orthorhombic PtNiGe2 (Pmn21, No. 31), (100) surface, 5.4 Å slab; WC; electron work function 4.64 eV
MoSeTe (P63mc), sheet, 3 layers; rev-vdW-DF2 (remark: doubtful); CBM depth below vacuum 5.51 eV
rhombohedral LiCo3Fe3Ge4 (R3m, No. 160); WC; electronic density of states near the Fermi level (within about 0.4 eV) 0.847 states/eV per atom; electron spin polarization in an energy window around E_F -32.17 %; maximum site-projected spin moment 2.006 μ_B
tetragonal AgCuO (P4322, No. 95), (100) surface, 4.4 Å slab; HSEsol; CBM depth below vacuum 4.87 eV
monoclinic ZnSnO2 (Cm, No. 8); LDA; directional harmonic mean hole mass ⟨1/m_h*⟩⁻¹ 0.346 m_0
L12 Au3Ag (Pm-3m, No. 221), (111) surface, 7.0 Å slab; r²SCAN; average nearest-neighbor distance ⟨d_NN⟩ 2.903 angstrom; film thickness (nucleus to nucleus) 4.831 angstrom; separation of the closest pair of atoms 2.895 angstrom
orthorhombic HfO2 (P21212, No. 18), (010) surface, 10.3 Å slab; GGA-PBEsol; surface energy 2.95 J/m2
AlBN2, sheet; GGA-PBEsol (remark: doubtful: the cell and its end members may not have kept one structure); enthalpy of mixing from the two-dimensional end members BN and AlN of the same structure type 289.9 meV atom⁻¹
orthorhombic WMo2Si6 (C222, No. 21), (001) surface, 13.2 Å slab; PET-MAD-S 1.6 (machine-learned potential); surface energy 1.76 J/m2
rhombohedral InTe (R3m, No. 160); SevenNet-0 (machine-learned potential) (remark: doubtful: it includes the strain energy of another functional's geometry); heat of formation -0.34 eV atom⁻¹ [experiment: InTe (I4/mcm): formation enthalpy = -17.2 kcal/mol (298 K)]
pyrite IrO2, (110) surface, 5.2 Å slab; GGA-PBEsol (remark: doubtful: the cells may differ in a second way, such as a distortion that only some of them made, so their differences needn't come from the stated change); electronic density of states near the Fermi level (within about 0.2 eV) 0.417 states/eV per atom
rhombohedral CdInAlO4 (R3m, No. 160), (11-20) surface, 6.7 Å slab; GGA-PBEsol; CBM depth below vacuum 4.81 eV
monoclinic ordered Ge1.5Si1.5N4 (Cc, No. 9), In at the Ge position (site 2 of 3), on 1 of 6 sublattice sites; HSE (remark: doubtful); total spin moment per cell 1 μ_B
monoclinic ordered SnS1.5Se0.5 (Cm, No. 8); HSE06@PBE; theoretical bandgap energy 1.79 eV
tetragonal Cu2Al3 (I4/mmm, No. 139), Si at the Al position (next to 8 Al and 4 Cu), on 1 of 15 sublattice sites; r²SCAN; substitutional energy 0.54 eV
tetragonal ordered Cu2Cd0.5Zn0.5SnS4 (P-42m, No. 111), Sb at the Sn position (site 2 of 2), on 1 of 4 sublattice sites; GGA-PBEsol; unit cell dimension a 5.476 angstrom; cell length c 10.82 angstrom; mean distance between the dopant and its 4 nearest neighbours 2.536 angstrom; relative change in mean atomic volume 0.649 %